First-principles data

| Formula | Symmetry | System | Method | Remark | Result |
|---|---|---|---|---|---|
| O2Ti-II | - | substitutional Ir impurity at the Ti site, site fraction 1/8 | rev-vdW-DF2 | - | total spin moment m_s of the cell 1 μB; largest atomic spin magnetic moment 0.562 μB |
| rhombohedral ordered AlP0.25As0.75 | R3m, #160 | neutral Al vacancy (site 1 of 4), 32-atom simulation cell | PBEsol | doubtful | total spin moment m_s of the cell 0.185 μB; largest atomic spin magnetic moment 0.028 μB |
| orthorhombic Ba5Pd2Sn | Fmmm, #69 | neutral interstitial H, 32-atom simulation cell | r2SCAN | doubtful: the moment doesn't fit the electron count, so bands are partly filled on this k-mesh | total spin moment m_s of the cell 1.681 μB; largest atomic spin magnetic moment 0.061 μB |
| tetragonal ordered PbSe0.375Te0.625 | P-4m2, #115 | neutral Te vacancy (site 4 of 4), 32-atom simulation cell | r2SCAN | - | total spin moment m_s of the cell 0.000 μB; largest atomic spin magnetic moment 0.000 μB |
| MgMoF5 | C2/c | Ca substituting for Mg, 1 in 4 | PBEsol | not the ground state | total spin moment m_s of the cell 12 μB; largest atomic spin magnetic moment 1.887 μB |
| monoclinic Ca2Li4MgN6Si2 | C2/m, #12 | substitutional Pb impurity at the Li site, site fraction 1/12 | HLE16 | - | total spin moment m_s of the cell 1.001 μB; largest atomic spin magnetic moment 0.269 μB |
| monoclinic FInO3Se | P2_1/m, #11 | substitutional H impurity at the O site (2-fold site), site fraction 1/12 | r2SCAN | - | total spin moment m_s of the cell 1 μB; largest atomic spin magnetic moment 0.195 μB |
| tetragonal Cs3FH2 | I4/mmm, #139 | substitutional O impurity at the F site, site fraction 1/5 | PBEsol | doubtful: the moment doesn't fit the electron count, so bands are partly filled on this k-mesh | total spin moment m_s of the cell 0.801 μB; largest atomic spin magnetic moment 0.445 μB |
| orthorhombic O8Si3Ti | Pmmm, #47 | neutral Si vacancy (site 1 of 3), 36-atom simulation cell | r2SCAN | - | total spin moment m_s of the cell 3.959 μB; largest atomic spin magnetic moment 0.476 μB |
| chalcopyrite BCuS2 | - | substitutional Pt impurity at the Cu site, site fraction 1/8 | PBEsol | doubtful | total spin moment m_s of the cell 0.024 μB; largest atomic spin magnetic moment 0.008 μB |
| triclinic Pt4S10Sn | P-1, #2 | substitutional Fe impurity at the Pt site (site 2 of 2), site fraction 1/8 | PBEsol+SOC | - | total spin moment m_s of the cell 1.969 μB; largest atomic spin magnetic moment 1.768 μB; maximum magnitude of the site-projected orbital moment 0.155 μB |
| K2NaAlP2 | Ibam | Sr substituting for K, 1 in 8 | r²SCAN+rVV10 | doubtful: the moment doesn't fit the electron count, so bands are partly filled on this k-mesh | total spin moment m_s of the cell 0.778 μB; largest atomic spin magnetic moment 0.084 μB |
| monoclinic BaSe3Si | C2/m, #12 | substitutional As impurity at the Se site (3-fold site), doped with 8.33% arsenic | optB86b-vdW | - | total spin moment m_s of the cell 0.999 μB; largest atomic spin magnetic moment 0.284 μB |
| In7AlAs5Sb3 | Pm | neutral In-on-As antisite (site 3 of 5), 32-atom cell | r2SCAN | doubtful | total spin moment m_s of the cell 0.233 μB; largest atomic spin magnetic moment 0.032 μB |
| orthorhombic FeNa2Se2 | Ibam, #72 | substitutional Cu impurity at the Fe site, site fraction 1/6 | PBEsol | not the ground state | total spin moment m_s of the cell 21 μB; largest atomic spin magnetic moment 3.273 μB |
| AmOCl | P4/nmm | neutral O vacancy, 24-atom cell | HSE06 | - | total spin moment m_s of the cell 50 μB; largest atomic spin magnetic moment 5.477 μB |
| tetragonal CsLiMgS2 | I-4m2, #119 | neutral Li vacancy, 25-atom simulation cell | optPBE-vdW | - | total spin moment m_s of the cell 0.999 μB; largest atomic spin magnetic moment 0.108 μB |
| hexagonal O8U3 | - | substitutional Hf impurity at the U site, doped with 11.1% hafnium | r2SCAN | - | total spin moment m_s of the cell 4 μB; largest atomic spin magnetic moment 0.810 μB |
| Mn2NiO8 | - | substitutional Fe impurity at the Mn site in a sheet, site fraction 1/6 | r2SCAN | - | total spin moment m_s of the cell 7 μB; largest atomic spin magnetic moment 1.441 μB |
| tetragonal FeKO2 | I-42d, #122 | substitutional Co impurity at the Fe site, site fraction 1/8 | PBEsol+U | - | total spin moment m_s of the cell 1.001 μB; largest atomic spin magnetic moment 4.058 μB |
| cubic BaH6IrNa | F-43m, #216 | substitutional Ru impurity at the Ir site, site fraction 1/4 | vdW-DF-C09 | - | total spin moment m_s of the cell 1 μB; largest atomic spin magnetic moment 0.776 μB |
| orthorhombic AgO2Rb | Cmcm, #63 | substitutional Cl impurity at the O site, site fraction 1/16 | TASK | - | total spin moment m_s of the cell 1 μB; largest atomic spin magnetic moment 0.351 μB |
| trigonal Ca2I6Pb | P-31m, #162 | neutral interstitial H, 27-atom simulation cell | rVV10 | - | total spin moment m_s of the cell 1 μB; largest atomic spin magnetic moment 0.423 μB |
| orthorhombic BaO3Ti | - | substitutional Ce impurity at the Ba site, site fraction 1/6 | PBEsol+SOC | doubtful: the moment doesn't fit the electron count, so bands are partly filled on this k-mesh | total spin moment m_s of the cell 0.866 μB; largest atomic spin magnetic moment 0.817 μB; maximum magnitude of the site-projected orbital moment 0.700 μB |